Relaxed structures from a DFT study of dicobalt hexacarbonyl tert-butylacetylene adsorbed on bare amorphous InGaZnO4

They can include metastable forms and reference structures, such as a clean host or a free molecule. Learned potentials proposed many of the starting structures, and made any amorphous part.

A slab (C12Co2Ga12H16In12O57Zn12), relaxed in r2SCAN+rVV10 with the first 49 atoms held:
123
Lattice="10.829 0 0 0.3179 10.7511 0 0 0 35" pbc="T T F"
H 6.159 1.301 5.038
H 9.985 6.903 5
O 6.706 1.677 5.732
H 1.831 8.44 5.737
O 10.09 6.826 5.95
O 8.868 9.608 6.05
H 6.772 5.285 6.134
O 2.513 8.651 6.381
H 3.297 10.146 6.561
Zn 3.717 7.121 6.902
Zn 6.086 3.032 7.03
O 6.423 4.947 6.963
O 2.601 5.678 7.016
In 7.698 0.346 7.124
Zn 0.766 6.134 7.088
Ga 9.493 8.29 7.071
O 3.888 10.652 7.162
O 5.386 7.717 7.442
O 4.489 2.702 8.114
O 0.259 7.92 8.051
O 1.716 3.176 8.243
Zn 1.709 9.127 8.236
Ga 4.83 9.322 8.173
O 7.258 2.042 8.269
In 2.622 1.39 8.402
H 9.552 5.044 8.396
O 10.501 5.272 8.447
O 6.345 10.305 8.376
O 8.415 7.617 8.45
In 3.377 4.463 8.578
In 6.727 6.307 8.645
O 9.246 10.389 8.787
O 0.994 0.127 8.881
O 3.435 8.629 9.243
In 5.629 1.426 9.6
O 8.09 4.944 9.619
O 4.987 5.459 9.582
Ga 10.218 0.599 9.681
O 9.913 2.411 9.734
Zn 8.079 2.971 9.749
In 10.23 7.105 9.838
In 7.68 9.351 9.783
In 0.573 3.853 9.89
O 3.678 0.929 10.12
O 2.184 5.177 10.183
Zn 4.381 7.154 10.381
O 6.287 7.765 10.385
O 6.467 2.804 10.964
Zn 2.419 8.977 10.968
O 6.561 0.066 11.002
O 0.611 8.421 10.967
O 10.433 5.527 11.193
O 8.832 8.29 11.184
Zn 5.694 4.554 11.285
O 1.5 2.468 11.427
Ga 8.697 5.003 11.42
O 9.979 0.294 11.523
Ga 2.918 1.263 11.79
O 3.225 7.312 11.915
Ga 7.109 7.517 12.123
Ga 10.216 9.255 12.062
In 2.358 5.396 12.224
O 7.15 5.661 12.161
O 9.024 3.412 12.291
O 2.846 10.268 12.292
In 10.653 2.023 12.636
O 4.254 4.571 12.596
In 6.392 1.155 12.683
O 4.347 1.678 12.892
O 5.754 8.386 13.224
Zn 3.868 8.466 13.373
O 8.32 7.836 13.57
Ga 4.681 3.283 13.832
O 1.21 4.72 13.815
O 10.687 9.598 13.833
O 6.53 2.887 13.944
O 1.355 1.511 14.045
Ga 8.279 3.386 14.011
Zn 1.891 10.422 14.028
O 7.446 10.617 14.233
O 9.364 1.928 14.376
Zn 9.017 0.08 14.533
Ga 6.976 8.868 14.534
O 2.492 8.733 14.677
O 8.852 4.95 14.808
Zn 0.779 8.088 14.83
Ga 10.742 5.088 15.148
Ga 8.547 6.802 15.106
In 1.926 3.093 15.245
O 3.894 3.309 15.427
O 10.403 6.877 15.479
O 7.309 7.801 15.982
H 6.82 2.246 16.076
O 0.508 3.951 16.381
O 9.505 9.896 16.575
O 5.234 10.001 16.56
C 7.016 2.068 17.125
C 6.051 10.43 17.239
C 8.667 10.305 17.273
O 0.153 1.341 17.434
H 5.057 4.346 17.35
H 3.962 2.079 17.487
C 9.99 1.809 17.758
O 8.81 5.228 17.863
Co 7.076 0.384 18.113
C 8.663 4.116 18.083
C 6.469 2.266 18.332
Co 8.429 2.411 18.406
C 5.191 4.358 18.433
C 4.026 2.146 18.575
H 6.079 4.939 18.685
H 3.143 2.674 18.944
H 4.327 4.855 18.88
H 4.029 1.141 19.003
C 5.289 2.924 18.982
C 7.205 10.542 19.795
C 8.677 2.323 20.172
C 5.413 2.955 20.503
H 6.265 3.56 20.815
H 5.532 1.952 20.915
H 4.513 3.394 20.937
O 7.089 10.142 20.857
O 8.822 2.248 21.302
